When wolframite-type MoNiO4 is calculated with r²SCAN+U, the calculated density is 5.69 g/cm^3 and the energy relative to competing phases is -65 meV/atom.
When Ti5Fe2Ru8Sn2Si3 (space group C2/m) is calculated with r²SCAN+rVV10, the calculated density is 9.04 g/cm^3, the energy relative to competing phases is 50 meV/atom and the cohesion energy is 6.19 eV per atom.